Calculated properties

[r²SCAN] In₆CdRb (space group P4/mmm, No. 123): width of the energy range where the principal components of Re ε differ in sign = 0.00 eV, ⟨ε_2^inter⟩ (800–2500 nm) = 52
[r²SCAN+rVV10] Bi₄GaIn₆ (space group P-6m2, No. 187): imaginary dielectric function ε_2 (interband only) at 3 eV = 12, imaginary dielectric function ε_2 (interband only) at 5 eV = 2.7
[r²SCAN] MoV₂Hf (space group Immm, No. 71): V quadrupolar coupling constant C_Q (absolute value) = 0.741 MHz, highest nuclear quadrupole resonance frequency of vanadium = 0.146 MHz, electric field gradient (EFG) V_zz at molybdenum nuclei = -3.97 ×10²¹ V/m², Mo-site field-gradient asymmetry parameter = 0.23, Mo quadrupolar coupling constant C_Q (absolute value) = 2.11 MHz, highest nuclear quadrupole resonance frequency of molybdenum = 0.627 MHz
[r²SCAN] CdS₂O₇ (space group P2₁/c, No. 14): splitting of the top two valence bands = 0.00 eV
[r²SCAN+rVV10] RuBaGe (space group P4/nmm, No. 129): imaginary dielectric function ε_2 (interband only) at 0.5 eV = 6.1, imaginary dielectric function ε_2 (interband only) at 0.75 eV = 24, imaginary dielectric function ε_2 (interband only) at 1 eV = 38, imaginary dielectric function ε_2 (interband only) at 1.25 eV = 27, imaginary dielectric function ε_2 (interband only) at 1.5 eV = 17, imaginary dielectric function ε_2 (interband only) at 2 eV = 12
[r²SCAN] EuKP₃O₉ (space group P-6c2, No. 188): mean K Bader volume = 21.0 Å^3, mean Eu Bader volume = 19.6 Å^3, mean P Bader volume = 3.0 Å^3, mean O Bader volume = 18.3 Å^3
[r²SCAN+rVV10] CuBa₂As₃ (space group Fmmm, No. 69): 4p-projected electron count per As site in the occupied bands = 4.2, occupied As 4p band centre relative to E_F = -2.56 eV
[r²SCAN with spin–orbit coupling] PdBa₂PH (space group P2₁/m, No. 11): valence-band spin splitting = 0.00 meV, linear-in-k valence-band spin-splitting parameter = 0.00 eV Å, CB spin splitting = 0.00 meV, conduction-band spin-splitting constant α = 0.00 eV Å
[r²SCAN+rVV10] AuAgSbTe₃ (space group P2₁/m, No. 11): maximum ρλ over the transport axes = 31.5 ×10⁻¹⁶ Ω m²
[r²SCAN] CoZr₄Ge₃ (space group Pm, No. 6): bulk modulus B_0 = 133 GPa
[r²SCAN+rVV10] SnCa₃Br₈ (space group R-3m, No. 166), Mössbauer signal from 119Sn nuclei: tin isomer shift referenced to SnO₂ or CaSnO₃ = 4.27 mm/s, ΔE_Q(Sn) = -0.11 mm/s, electric field gradient (EFG) V_zz at tin nuclei = 1.37 ×10²¹ V/m², Sn-site field-gradient asymmetry parameter = 0.00
[r²SCAN] Ir₃Ni (space group Cmmm, No. 65): mean Bader charge on nickel atoms = 0.43 e, mean Bader charge on iridium atoms = -0.14 e
[HSE06] AuCoO₂ (space group P6₃/mmc, No. 194): calculated VBM–CBM gap = 1.42 eV
[r²SCAN] ordered TaW₀.₅Mo₀.₅ (space group Fm-3m, No. 225): mean Bader charge on tantalum atoms = 0.63 e, mean Bader charge on tungsten atoms = -0.87 e, mean Bader charge on molybdenum atoms = -0.40 e
[r²SCAN] K₃AmP₂O₈ (space group P2₁/m, No. 11): mean Bader charge on potassium atoms = 0.87 e, mean Bader charge on americium atoms = 2.23 e, mean Bader charge on phosphorus atoms = 3.85 e, mean Bader charge on oxygen atoms = -1.57 e
[r²SCAN+rVV10] UCePo₄ (space group Imm2, No. 44): E_form = -0.96 eV atom⁻¹